DFT results

[DFT (LDA)] ZrO2:Be (Pca2₁, 3.12% cation-site substitution, 1.56% of O sites vacant for charge balance), zero stress, one Zr31BeO63 SQS supercell, coherent switching, oxygen moving across the cation planes, Pbcm pathway (remark: the same calculation in r2SCAN+rVV10 missed its lab check; real films switch at far lower fields): Ec (intrinsic, max. path slope, forward) = 23.1 MV/cm, backward-switching intrinsic Ec, from the steepest gradient of the energy–polarization path = 12.9 MV/cm
[DFT (LDA)] wurtzite Al0.67Sc0.33N with Mg on 8.33% of the cation sites and O on 8.33% of the anion sites, stress-free, one quasi-random Al28Sc16Mg4N44O4 cell, uniform polarization reversal through the layered hexagonal structure (remark: the same calculation in r2SCAN+rVV10 missed its lab check; real films switch at far lower fields): Ec (intrinsic, max. path slope, forward) = 6.2 MV/cm, backward-switching intrinsic Ec, from the steepest gradient of the energy–polarization path = 6.5 MV/cm